compound, symmetry, case, functional, remark, result
"beta-Si3N4 (0001) surface, 6.0 NH2/nm² + 6.0 NH/nm²", -, "reaction N-H* + HfBr4 → N-HfBr3* + HBr (first ligand exchange), 1.50 nm² supercell", rev-vdW-DF2//r2SCAN+rVV10, not checked against measurements, "reaction energy from separated reactants to separated products 0.12 eV; E(separated products, best site found) − E(separated reactants) -0.60 eV; ΔE_rxn from the separated reactants to the adsorbed products, prior to desorption -0.52 eV; E_des of the gaseous product 0.65 eV"
cubic SrTiO3, Pm-3m, P on Sr's site, hybrid DFT (HSE06), the host's gap is unsure, (3+/+) defect level above the top of the valence band 2.62 eV; (3+/+) defect level below the bottom of the conduction band 0.71 eV
gaseous SbH2I, -, name: dihydridoiodoantimony, ωB97M-V without VV10//ωB97X-D3(BJ), not checked against measurements, static isotropic electronic polarizability α_iso 11.9 Å³
an isolated pair of neutral Nb and Pt atoms, -, "lowest electronic state found, relative to the separate atoms", scalar-relativistic LDA, "not checked against measurements; lacks spin-orbit coupling, which matters here", interaction energy ΔE_int at 1.8 Å -2.882 eV; interaction energy ΔE_int at 2 Å -5.869 eV
aqueous cleavage of the Si-O bond of Si(OSiH3)2(OH)-OSiH3 (a cluster model of SiO2) by water (helped by NH4⁺), -, "associative attack at 1 molar etchant, with 3 more water molecules included explicitly", LC-ωPBE-D3(BJ)/SMD//B3LYP-D4, this method missed its lab check, "G_rel of the reactant complex (RC) at 25 °C, with the infinitely separated reactants set to zero 26.1 kJ mol⁻¹; Gibbs free energy of the first intermediate (adduct) relative to the separated reactants at 25 °C 87.9 kJ mol⁻¹; Gibbs free energy of the second intermediate (adduct) relative to the separated reactants at 25 °C 81.0 kJ mol⁻¹; ΔG(separated reactants → product complex) at 25 °C 35.4 kJ mol⁻¹"
the gas-phase dissociation ZrCpBr3⁺ → ZrBr3⁺ + Cp, -, -, ωB97M-V//ωB97X-D3(BJ), not checked against measurements, D(0 K) 2.77 eV
formation of [GeF2(OH)3]⁻ and H2O from [GeF(OH)4]⁻ and HF in aqueous media, -, -, ωB97M-V/SMD//B3LYP-D4 with 12 explicit outer waters, "not checked against measurements, and ωB97M-V/SMD's mean absolute error on binding constants is 1.8 log units", decadic logarithm of Keq at 25 °C 5.2; standard Gibbs energy of reaction (ΔrG°) at 25 °C -29.5 kJ mol⁻¹
monoclinic HfO2, P21/c, "Nb on Hf's site next to a vacancy of O, on the O site with 4 Hf neighbours at a mean 2.20 Å, net spin 1 μB at charge 0 and 2 μB at charge -1", hybrid DFT (HSE06), the host also self-traps holes; such energies were too low in their lab check, "vertical PL energy, valence band hole captured by the defect at q = -1 3.81 eV; E_opt (vertical), hole photoionization to the valence band from charge 0 5.40 eV"
2 ML of pseudomorphic Co on Rh(111), -, -, r2SCAN+rVV10, the added element's arrangement is assumed, work function 4.44 eV
"clean Si(001)-2×1, with its top layer of Ge", -, "reaction GaCl(g) → GaCl* (adsorption of a growth species), 2.36 nm² cell", r2SCAN+rVV10, not checked against measurements, adsorption energy E_ads (negative if bound) -1.51 eV
hydroxylated low-quartz SiO2(0001) with 9.7 geminal Si-OH per nm², -, "etch step (*O)Si(OH)3 + HCOOH(g) → *OH + Si(OCHO)(OH)3(g) (HCOOH breaking the last Si-O back bond; once the site has reacted with 1 H2O), 1.44 nm² supercell", rev-vdW-DF2//r2SCAN+rVV10, not checked against measurements, "adsorption energy before reaction (negative if bound) -0.73 eV; reaction energy from the separated reactants to the separated products 0.84 eV; ΔE_rxn (separated reactants → adsorbed products, before desorption) -0.22 eV; desorption energy (E_des) of the gas-phase product 1.05 eV"
"aluminum (110) surface, bare before adsorption, with 13.3 × 10¹⁴ I atoms/cm² adsorbed", -, "removal of one surface atom as AlI(g), 0.90 nm² supercell", r2SCAN+rVV10, "not checked against measurements; a rebuilt layer, which a real surface needn't reach; an upper bound", "removal energy of the most easily removed site found, with surface species providing any ligands 1.02 eV"
gaseous BaO, -, name: barium monoxide, PBE0-D3(BJ)//ωB97X-D3(BJ), not checked against measurements, ionization energy without geometry relaxation 6.79 eV; IE_ad 6.62 eV; vertical EA 0.41 eV; electron affinity E(optimized neutral) − E(optimized anion) 0.44 eV; anion VDE 0.45 eV
the Σ3 (112)[1-10] symmetric tilt grain boundary in rock-salt HfN, -, -, DFT (r2SCAN), -, "radius of the largest empty sphere, measured to the nearest atom center 2.15 Å"
gas-phase ligand exchange Ti(N(CH3)2)3Cp + BH3 → TiH(N(CH3)2)2Cp + BH2N(CH3)2, -, -, ωB97X-D3(BJ), -, reaction entropy change ΔS at 298 K and a pressure of 1 bar 12.8 J/(mol K); ZPE correction to ΔH_rxn 10.1 kJ mol⁻¹
polar orthorhombic (Pca21) HfO2 with Ba on 3.12% of the cation sites and compensating vacancies on 1.56% of the O sites, -, "(111) film at -2% biaxial strain, one quasi-random Hf31BaO63 cell, single domain, axis 1 the long one and 3 along the polarization as counted from fluorite", DFT (PBEsol), not checked against measurements, elastic constant C11 412 GPa; elastic constant C22 372 GPa; elastic constant C33 363 GPa; elastic constant C23 125 GPa; elastic constant C13 131 GPa; elastic constant C12 166 GPa
the aqueous cleavage of the Si-Si bond of Si(OH)3-SiH3 (a cluster model of silicon) by water, -, "4 further explicit waters, in pure water, associative path", PBE0-D3(BJ)/SMD//B3LYP-D4, this method missed its lab check, "ΔG‡ at 25 °C (maximum rise in G from the reactants or any prior minimum) 88.6 kJ mol⁻¹; log10 k (Eyring, per bond, k in s⁻¹, 25 °C, pure water) -2.7"
gas-phase abstraction Ru(EtCp)2 + OH → Ru(cyclo[C(CH2CH2)CHCHCHCH])(EtCp) + H2O, -, -, ωB97M-V//ωB97X-D3(BJ), this method missed its lab check on transition metals' reaction enthalpies, "ΔH_rxn at 298 K -68.4 kJ mol⁻¹; reaction Gibbs free energy (T = 100 °C, p = 1 bar) -74.7 kJ mol⁻¹; reaction Gibbs free energy (T = 200 °C, p = 1 bar) -76.8 kJ mol⁻¹; reaction Gibbs free energy (T = 300 °C, p = 1 bar) -79.2 kJ mol⁻¹; reaction Gibbs free energy (T = 400 °C, p = 1 bar) -81.6 kJ mol⁻¹"
anatase TiO2(001) hydroxylated to 4.7 terminal OH groups/nm², -, "N atom (in C4H12N, which has no bond to the surface; bonded to 3 H and C; donating 2 H bonds to O) of reacted BuNH2 (turned into C4H12N (with H from the slab, with no bond to the surface)), 0.78 nm⁻² coverage", PBEsol ΔSCF on r2SCAN+rVV10 geometries, the real surface's full reconstruction is left out; other products may be lower, "N 1s binding energy (referenced to the vacuum level of the adsorbate-free surface, calibrated to one measured line) 407.16 eV"
the gas-phase reaction CdMe2 → CdMe + Me, -, -, ωB97M(2)//PBE0-D3(BJ), the same calculation in ωB97M-V missed its lab check, DH_298 (bond dissociation enthalpy) 266.8 kJ mol⁻¹
La2NiGa10, "I4/mmm, tetragonal", structure optimized with r2SCAN, PBEsol + Boltzmann transport with a constant mean free path, the same calculation in r2SCAN missed its lab check; so anisotropic that a polycrystal's value can lie far from the mean, apparent carrier concentration from the magnitude of the mean Hall coefficient at 295 K 0.954 ×10²² cm⁻³; Hall mobility μH at 295 K per nanometer of mean free path 2.40 cm²/Vs
single gas-phase pair of neutral Na atoms, -, "head-on approach along the lowest potential curve found, at the stated c.m. energy", scalar-relativistic MP2, not checked against measurements, r_min(E = 1 eV) 1.903 Å; r_min(E = 3 eV) 1.583 Å; r_min(E = 10 eV) 1.268 Å; r_min(E = 30 eV) 1.028 Å; r_min(E = 100 eV) 0.783 Å; r_min(E = 300 eV) 0.517 Å
3C-SiC, F-43m, Cr on C's site, DD-RSH-CAM, this method missed its lab check on levels, 300 K emission peak width (FWHM) for capture of a CBM electron by the +2 charge state 0.41 eV
amorphous Ga-Zn oxide (Ga:Zn = 1:5), -, "Zn atom (bonded to 4 O; 2.41 Å from the defect) at interstitial H (charge -1; as a hydroxyl; nearest metals Zn at 2.4 Å, Zn at 2.4 Å, Zn at 2.4 Å, Ga at 2.9 Å and Zn at 2.9 Å)", HSE06 on r2SCAN geometries, "such values missed their lab check; a learned potential made the glass; metals trap two of the electrons, and in HSE06 such forms are almost never as stable as charge +1; the sign means little, as η is near 1", ⁶⁷Zn quadrupole coupling constant (C_Q) -25.6 MHz
"cation–anion codoped Pca2₁ Hf0.5Zr0.5O2 (Ga on 6.25% of cation sites, F on 3.12% of anion sites)", -, "fully relaxed at zero stress, one Hf15Zr15Ga2O62F2 special quasirandom structure, uniform switching path that exchanges the polar and spacer layers", r2SCAN+rVV10, not checked against measurements; another path to the same state is lower, "energy barrier to polarisation reversal, ΔEb 86.0 meV per formula unit"
gaseous Mn(OAc)⁺, -, cation of: (acetato)manganese, ωB97M-V//ωB97X-D3(BJ), -, 2S+1 (ground state) 6
conversion of adsorbed CHCHCHCHCCH and adsorbed oxygen into adsorbed CHCCHCHCCH and adsorbed OH on Mo(111), -, -, RPBE//rev-vdW-DF2, not checked against measurements, ΔEr (each adsorbed species calculated separately) -0.41 eV
H-passivated GaN(0001), -, "reaction H* + H* → H2(g) (recombinative desorption) at two neighbouring top atoms (In-H and Ga-H), 0.75 ML H coverage, 1.05 nm² surface cell", transition-state theory on HSE06-D3(BJ)//r2SCAN+rVV10, r2SCAN+rVV10 missed its lab check on barriers; the products lie above the transition state, "log10 of the rate coefficient for crossing the barrier, in s⁻¹, at 700 °C 4.9; log10 of the rate coefficient for crossing the barrier, in s⁻¹, at 900 °C 6.3; log10 of the rate coefficient for crossing the barrier, in s⁻¹, at 1100 °C 7.3"
an isolated pair of neutral N and Ta atoms, -, "lowest electronic state found, head-on collision, by centre-of-mass energy", scalar-relativistic CCSD(T), "not checked against measurements; lacks spin-orbit coupling, which matters here", r_min(E = 1 eV) 1.309 Å; r_min(E = 3 eV) 1.275 Å; r_min(E = 10 eV) 1.188 Å; r_min(E = 30 eV) 1.047 Å; r_min(E = 100 eV) 0.849 Å
RuO2 adsorbed on Ru(0001) with an O precoverage of 9.8 nm⁻², -, supercell area of 1.02 nm², r2SCAN+rVV10//rev-vdW-DF2, the same calculation in rev-vdW-DF2 missed its lab check on clean surfaces, Ead (negative = bound) -4.26 eV; change in adsorption energy relative to the clean surface (positive = weaker binding) 1.25 eV
reaction OsI3(g) + e⁻ → OsI2⁺(g) + I(g) + 2e⁻, -, -, PBE0-D3(BJ)//ωB97X-D3(BJ), not checked against measurements, minimum energy thermochemically required for the reaction at 0 K 10.66 eV
amorphous Al2O3 between TaN(001) electrodes, -, N atom (bonded to 5 Ta at 2.18 to 2.29 Å; in the electrode's outer plane) in a stack, LAK ΔSCF on r2SCAN geometries, "atoms' shifts narrowly missed their lab check; one small model of the interface; the stack has a lower, rebuilt form", "N 1s core-electron binding energy (CEBE) from the Fermi level, with one-line calibration to experiment 397.54 eV; EB(N 1s) − mean EB(N 1s, electrode interior) -0.42 eV"